Simulation summary

r2SCAN-D4//ωB97X-D3(BJ) predicts that the gas-phase dissociation AlBr3(py) → AlBr3 + pyridine (py: pyridine) (remark: not checked against measurements) has a BDE(0 K) of 1.72 eV. PBE0-D3(BJ)//ωB97X-D3(BJ) gives the gas-phase dissociation BH2(OSiMe3) → BH2 + OSiMe3 (remark: not checked against measurements) a BDE(0 K) of 6.36 eV. ωB97M-V//ωB97X-D3(BJ) predicts that the gas-phase dissociation RhCp(CO)(NCMe) → RhCp(CO) + MeCN (NCMe: acetonitrile) (remark: not checked against measurements; a ground state's spin is unsure) has a BDE(0 K) of 1.25 eV. PBE0-D3(BJ)//ωB97X-D3(BJ) gives gas-phase SnH3(SiH3) fragmentation yielding SnH3 and SiH3 (remark: not checked against measurements) a BDE(0 K) of 2.78 eV. B2GP-PLYP-D3(BJ)//ωB97X-D3(BJ) predicts that the removal of one chlorine atom from an isolated CoCl(OH) molecule to leave Co(OH) (remark: not checked against measurements) has a BDE(0 K) of 4.62 eV. CCSD(T)//ωB97X-D3(BJ) gives the gas-phase dissociation AlCpCl → AlCl + Cp (remark: not checked against measurements) a BDE(0 K) of 1.54 eV. PBE0-D3(BJ)//ωB97X-D3(BJ) predicts that the removal of one fluorine atom from an isolated GaFBr molecule to leave GaBr (remark: not checked against measurements) has a BDE(0 K) of 3.11 eV. ωB97M-V//ωB97X-D3(BJ) gives the gas-phase dissociation CH2(SiMe3)2 → (CH3)2SiCH2Si(CH3)3 + CH3 (parent molecule: bis(trimethylsilyl)methane) (remark: not checked against measurements) a BDE(0 K) of 4.01 eV. PBE0-D3(BJ)//ωB97X-D3(BJ) gives the gas-phase dissociation SnCl3(O2CH) → SnCl3 + O2CH (remark: not checked against measurements) a BDE(0 K) of 3.38 eV. ωB97M-V//ωB97X-D3(BJ) predicts that the gas-phase dissociation SiMe2Et → SiMeEt + CH3 (remark: not checked against measurements) has a BDE(0 K) of 2.56 eV. PBE0-D3(BJ)//ωB97X-D3(BJ) predicts that the gas-phase dissociation nBuNH2 → nPr + CH2NH2 (parent molecule: butylamine) (remark: not checked against measurements) has a BDE(0 K) of 3.28 eV. r2SCAN-D4//ωB97X-D3(BJ) predicts that La(NH2) → La + NH2 (gas phase) (remark: not checked against measurements; an atom's spin-orbit lowering may be too small) has a BDE(0 K) of 3.83 eV.